Mg$_{8}$SSe$_{7}$ (P3m1), -3% isotropic strain within the (0001) plane
functional: GLLB-SC
calculated bandgap energy: 5.0 eV